When Cd4BrCl7 in Pm is calculated with HSE06+D3(BJ), the shear modulus (Hill average) is 11.31 GPa, the Young's modulus (Hill average) is 29.31 GPa, the highest zone-centre vibration of the computed cell is 242.2 cm⁻¹, the energy of mixing from CdBr2 and CdCl2 in the R-3m structure is 1.996 meV/atom and the Poisson's ratio (Hill average) is 0.296.
When RbKPdBrCl3 in Pm is calculated with PET-MAD-S 1.6 (machine-learned potential), the shear modulus (Hill average) is 8.55 GPa, the Young's modulus (Hill average) is 21.23 GPa, the highest zone-centre vibration of the computed cell is 311.5 cm⁻¹, the energy of mixing from RbKPdBr4 and RbKPdCl4 in the Pmmm structure is -0.178 meV/atom, the Poisson's ratio (Hill average) is 0.242 and the longitudinal speed of sound in a polycrystal is 2.841 km/s.
When TiVW6 in P4/mmm is calculated with PET-MAD-S 1.6 (machine-learned potential), the shear modulus (Hill average) is 97.68 GPa, the Young's modulus (Hill average) is 254.4 GPa, the elastic constant C11 is 346.0 GPa, the elastic constant C12 is 147.0 GPa, the elastic constant C13 is 152.2 GPa and the elastic constant C33 is 338.0 GPa.
When PdCuIn4 in I422 is calculated with PET-OMat-S (machine-learned potential), the shear modulus (Hill average) is 13.08 GPa, the Young's modulus (Hill average) is 36.81 GPa, the elastic constant C11 is 88.49 GPa, the elastic constant C12 is 55.97 GPa, the elastic constant C13 is 54.93 GPa and the elastic constant C33 is 85.07 GPa.
When NaHTe in P21/m is calculated with AM05, the shear modulus (Hill average) is 5.93 GPa, the Young's modulus (Hill average) is 15.64 GPa, the Poisson's ratio (Hill average) is 0.319, the longitudinal speed of sound in a polycrystal is 2.534 km/s and the transverse speed of sound in a polycrystal is 1.305 km/s.
We ran SevenNet-0 (machine-learned potential) on CuNiSn4 in P4/mmm and found that its shear modulus (Hill average) is 13.48 GPa, its Young's modulus (Hill average) is 37.73 GPa, its elastic constant C11 is 82.60 GPa, its elastic constant C12 is 59.16 GPa, its elastic constant C13 is 48.98 GPa and its elastic constant C33 is 85.95 GPa.
We ran PET-OMAD-S (machine-learned potential) on HfTa2WC4 in Pmm2 and found that its shear modulus (Hill average) is 141.5 GPa, its Young's modulus (Hill average) is 366.3 GPa, its Poisson's ratio (Hill average) is 0.294, its longitudinal speed of sound in a polycrystal is 5.778 km/s, its transverse speed of sound in a polycrystal is 3.121 km/s and its elastic Debye temperature is 465.9 K.
When FeIr2Rh2 in Cm is calculated with PET-OMat-S (machine-learned potential) (remark: not the ground state), the shear modulus (Hill average) is 175.7 GPa, the Young's modulus (Hill average) is 419.0 GPa, the highest zone-centre vibration of the computed cell is 221.9 cm⁻¹, the energy of mixing from FeIr4 and FeRh4 in the I4/m structure is -14.57 meV/atom, the Poisson's ratio (Hill average) is 0.192 and the longitudinal speed of sound in a polycrystal is 5.399 km/s.
When AgIn2AsSe2 in I-4m2 is calculated with DFT-PBEsol, the shear modulus (Hill average) is 17.28 GPa, the Young's modulus (Hill average) is 46.88 GPa, the elastic constant C11 is 84.37 GPa, the elastic constant C12 is 32.31 GPa, the elastic constant C13 is 46.75 GPa and the elastic constant C33 is 68.41 GPa.
We ran PET-OMat-S (machine-learned potential) on Hf2IrCo3 in R-3m and found that its shear modulus (Hill average) is 84.05 GPa, its Young's modulus (Hill average) is 219.5 GPa, its elastic constant C11 is 315.6 GPa, its elastic constant C12 is 133.2 GPa, its elastic constant C13 is 134.3 GPa and its elastic constant C33 is 266.6 GPa.
We ran PET-MAD-S 1.6 (machine-learned potential) on In4BP5 in I-4m2 and found that its shear modulus (Hill average) is 37.00 GPa, its Young's modulus (Hill average) is 95.61 GPa, its elastic constant C11 is 125.2 GPa, its elastic constant C12 is 38.60 GPa, its elastic constant C13 is 58.57 GPa and its elastic constant C33 is 130.9 GPa.
When ScAl4Sb5 in I-4 is calculated with SevenNet-l3i5 (machine-learned potential), the shear modulus (Hill average) is 9.70 GPa, the Young's modulus (Hill average) is 27.06 GPa, the elastic constant C11 is 51.32 GPa, the elastic constant C12 is 36.29 GPa, the elastic constant C13 is 39.30 GPa and the elastic constant C33 is 55.57 GPa.
We ran PET-OMAD-S (machine-learned potential) on Ca2LuWO6 in C2/m and found that its shear modulus (Hill average) is 39.16 GPa, its Young's modulus (Hill average) is 107.6 GPa, its Poisson's ratio (Hill average) is 0.374, its longitudinal speed of sound in a polycrystal is 5.281 km/s, its transverse speed of sound in a polycrystal is 2.370 km/s and its elastic Debye temperature is 340.8 K.
We ran vdW-DF2 on Mg3PBr3 in Pm and found that its shear modulus (Hill average) is 9.57 GPa, its Young's modulus (Hill average) is 24.79 GPa, its Poisson's ratio (Hill average) is 0.296, its longitudinal speed of sound in a polycrystal is 3.543 km/s and its transverse speed of sound in a polycrystal is 1.908 km/s.
When TiRu3B in Pm-3m is calculated with SevenNet-0 (machine-learned potential), the shear modulus (Hill average) is 75.28 GPa, the Young's modulus (Hill average) is 205.4 GPa, the elastic constant C11 is 442.7 GPa, the elastic constant C12 is 156.3 GPa, the elastic constant C44 is 47.47 GPa and the Poisson's ratio (Hill average) is 0.364.
We ran PET-OMAD-S (machine-learned potential) on HgZnSSe in R3m and found that its shear modulus (Hill average) is 20.03 GPa, its Young's modulus (Hill average) is 53.99 GPa, its elastic constant C11 is 85.85 GPa, its elastic constant C12 is 41.72 GPa, its elastic constant C13 is 42.31 GPa and its elastic constant C33 is 110.5 GPa.
We ran MACE-MPA-0 (machine-learned potential) on Ta5Fe in Cmmm and found that its shear modulus (Hill average) is 55.61 GPa, its Young's modulus (Hill average) is 153.8 GPa, its Poisson's ratio (Hill average) is 0.383, its longitudinal speed of sound in a polycrystal is 4.323 km/s, its transverse speed of sound in a polycrystal is 1.883 km/s and its elastic Debye temperature is 246.4 K.
We ran DFT-PBEsol on BaSrZnMoO6 in F-43m and found that its shear modulus (Hill average) is 65.60 GPa, its Young's modulus (Hill average) is 171.1 GPa, its elastic constant C11 is 215.0 GPa, its elastic constant C12 is 111.0 GPa and its elastic constant C44 is 76.65 GPa.
We ran DFT-r2SCAN on antifluorite Sr2Si and found that its shear modulus (Hill average) is 19.70 GPa, its Young's modulus (Hill average) is 48.79 GPa, its elastic constant C11 is 70.28 GPa, its elastic constant C12 is 11.42 GPa and its elastic constant C44 is 14.98 GPa.
When LiInO2 in P3m1 is calculated with PET-OMAD-S (machine-learned potential), the shear modulus (Hill average) is 39.39 GPa, the Young's modulus (Hill average) is 104.7 GPa, the elastic constant C11 is 210.0 GPa, the elastic constant C12 is 82.41 GPa, the elastic constant C13 is 46.61 GPa and the elastic constant C33 is 162.1 GPa.
We ran SevenNet-0 (machine-learned potential) on BaAlGaO4 in P1 and found that its shear modulus (Hill average) is 33.90 GPa, its Young's modulus (Hill average) is 87.97 GPa, its highest zone-centre vibration of the computed cell is 828.1 cm⁻¹, its Poisson's ratio (Hill average) is 0.297, its longitudinal speed of sound in a polycrystal is 5.157 km/s and its transverse speed of sound in a polycrystal is 2.769 km/s.
When Ba2Bi2O2Te2S in C2/m is calculated with DFT-PBEsol, the shear modulus (Hill average) is 22.64 GPa, the Young's modulus (Hill average) is 57.56 GPa, the highest zone-centre vibration of the computed cell is 492.1 cm⁻¹, the energy of mixing from Ba2Bi2O2S3 and Ba2Bi2O2Te3 in the C2/m structure is -16.29 meV/atom, the Poisson's ratio (Hill average) is 0.271 and the longitudinal speed of sound in a polycrystal is 3.253 km/s.
We ran MACE-MPA-0+D3(BJ) (machine-learned potential) on K2NaTa3O9 in P-3m1 and found that its shear modulus (Hill average) is 111.5 GPa, its Young's modulus (Hill average) is 278.4 GPa, its elastic constant C11 is 326.9 GPa, its elastic constant C12 is 101.2 GPa, its elastic constant C13 is 127.2 GPa and its elastic constant C33 is 299.6 GPa.
We ran DFT-PBEsol on W2MoSi in Ama2 and found that its shear modulus (Hill average) is 145.9 GPa, its Young's modulus (Hill average) is 374.3 GPa, its Poisson's ratio (Hill average) is 0.282, its longitudinal speed of sound in a polycrystal is 5.865 km/s, its transverse speed of sound in a polycrystal is 3.229 km/s and its elastic Debye temperature is 438.5 K.